Simulation summary

A complex of an indium vacancy and substitutional nitrogen on the oxygen site in IGZO in P2/m (Ga and Zn ordered in rows, charge 0, spin 1, on the In site with 6 O at a mean 2.19 Å and the O site with 1 Ga and 3 In at a mean 2.15 Å, about C1 symmetry, nucleus: O with 1 N at 1.23 Å, part of the defect, 1.23 Å from the atom with the most spin) was studied in PBEsol on HSE06 geometries, where its isotropic hyperfine interaction with the oxygen-17 nucleus equals -13.4 MHz, its A_dip(¹⁷O) (A∥ = A_iso + 2A_dip) equals 35.3 MHz, its electric quadrupole interaction constant eQV_zz/h of O-17 equals -5.55 MHz and its N↑ − N↓ in the atom's Voronoi cell equals 0.794 electrons. Substitutional nickel on the hafnium site in monoclinic hafnium dioxide in P2_1/c (charge +1, spin 1/2, about C1 symmetry, nucleus: O with 3 Hf at 2.04 to 2.17 Å, 2.79 Å from the atom with the most spin) was studied in PBEsol on HSE06 geometries (remark: a lower, rearranged state exists; the ground state is unsure), where its isotropic hyperfine interaction with the oxygen-17 nucleus equals -4.83 MHz, its A_dip(¹⁷O) (A∥ = A_iso + 2A_dip) equals -9.54 MHz, its electric quadrupole interaction constant eQV_zz/h of O-17 equals 0.89 MHz and its N↑ − N↓ in the atom's Voronoi cell equals 0.060 electrons. Within DFT-HSE06, a complex of interstitial hydrogen and substitutional fluorine on the oxygen site in α-quartz silicon dioxide (charge +1, spin 1/2, about C1 symmetry, nucleus: O with 2 Si at 1.61 to 1.62 Å, 2.48 Å from the atom with the most spin) (remark: this charge is never the stable one) is found to have an isotropic hyperfine interaction with the oxygen-17 nucleus of -13.6 MHz, an A_dip(¹⁷O) (A∥ = A_iso + 2A_dip) of -2.72 MHz, an electric quadrupole interaction constant eQV_zz/h of O-17 of -5.35 MHz, a nuclear quadrupole coupling asymmetry η of 0.27, a N↑ − N↓ in the atom's Voronoi cell of 0.014 electrons and a PAW-sphere s spin population of the atom of 0.002 electrons. Within DFT-HSE06, an aluminum vacancy in α-aluminium oxide (charge -1, spin 1, about C1 symmetry, nucleus: O with 4 Al at 1.85 to 2.08 Å, 2.3 Å from the atom with the most spin, mean of 2 alike) is found to have an isotropic hyperfine interaction with the oxygen-17 nucleus of -16.0 MHz, an A_dip(¹⁷O) (A∥ = A_iso + 2A_dip) of -11.1 MHz, an electric quadrupole interaction constant eQV_zz/h of O-17 of 3.32 MHz, a nuclear quadrupole coupling asymmetry η of 0.64, a N↑ − N↓ in the atom's Voronoi cell of 0.126 electrons and a PAW-sphere s spin population of the atom of 0.005 electrons.